Computed values

fluorinated wurtzite ZnO(10-10) with 11.9 F/nm², reaction Zn(py)2* + 2 F* → Zn vacancy + ZnF2(py)2(g) (py = pyridine) at a top Zn atom (originally bonded to 4 F and 1 O), 1.34 nm² surface cell by ωB97M-V//r²SCAN+rVV10 (remark: not checked against measurements; the surface is metastable, as it has a lower form) → energy to desorb the etch product 3.47 eV
amorphous HfSiO4, reaction Hf-O + H2O → Hf-OH + H-O of one molecule with one Hf-O bond, at one 2.24 Å bond picked as typical, with the attacked Hf bonded to 6 O, and the leaving O to 1 Si and 2 Hf at angles of 104° and 127° to the bond, in the product by r²SCAN+rVV10 (remark: a learned potential made the glass; other bonds change too; the attacked bond doesn't fully break) → partial charge of the attacked hafnium from Bader analysis 2.66 e, Bader effective charge of the departing O atom -1.48 e, Bader charge of the molecule-derived O -1.31 e, Bader effective charge of the H atom that undergoes transfer 0.69 e
an N dangling bond (backed by two Si) near the interface of Si3N4 on the polar faces of GaN, 5.5 Å into the amorphous Si3N4 from interface 1, the Ga face, (0001), of GaN against Si3N4, total charge 0, reaction: N• + H2 → N-H + H by r²SCAN+rVV10 (remark: one path at one site in one model; the released atom ends up bonded, not free; the start is hardly a minimum; not checked against measurements) → formation energy of the initial state from the neutral dangling bond and gas-phase H2 0.98 eV
amorphous InGaZnO4 (cooled at 270 K/ps), O atom (bonded to 1 In and 2 Zn at 1.91 to 2.07 Å), defect-free, quenched sample 4 by r²SCAN with semicore states (remark: such values missed their lab check; a learned potential made the glass) → ¹⁷O NMR quadrupolar coupling parameter C_Q 4.59 MHz
reactant complex of the gas-phase reaction HfCpCl3 + cyclo[NHSiH2NHSiH2] → Hf(NHSiH2NHSiH2(cyclo[CHCHCHCHCH]))Cl3, singlet; second reactant: a molecular model of a silazane ring of two Si; surface modeled: silicon nitride by ωB97X-D3(BJ) → silicon–carbon distance for the bond that the reaction forms 3.48 Å, Mayer bond index of the Si-C bond that the reaction creates 0.00
reaction iPr-dad* → 2 CH3CH(CH3)NCH* on Si-terminated CoSi2(111), iPr-dad: 1,4-diisopropyl-1,4-diazabutadiene by optB88-vdW//rev-vdW-DF2 (remark: the same calculation in rev-vdW-DF2 missed its lab check) → E_a from the adsorbed reactant 1.02 eV, saddle-point energy with respect to the gaseous reactant -1.53 eV
one excess Rb atom in hydrogenated a-SiCN at 39 at.% H, net charge +1, mean of the cells by r²SCAN (remark: the glass is a bond-switching model) → Bader charge of rubidium (Rb) at the saddle point of the diffusion hop 0.89 e, total magnetisation at the diffusion saddle point 0 μB, shortest interatomic distance to Rb at the migration transition state 2.49 Å, strain energy of the glass at the transition state of migration 0.40 eV
O vacancy in the vicinity of the a-InGaZnO4/a-SiO2 interface (model no. 2), 0.5 Å into the amorphous InGaZnO4 from interface 2, total charge 0, reaction: among the atoms of the O vacancy + H2, a step that breaks In-Si, Zn-O and H-H and forms In-O, In-O, In-O, In-H, Zn-O, Zn-O and Si-H by RPBE (remark: one path at one site in one model; not checked against measurements) → ΔE_IS vs. neutral site + H2(g) 0.71 eV, final-state energy on the reaction path, measured from the unreacted neutral site and isolated H2 -0.18 eV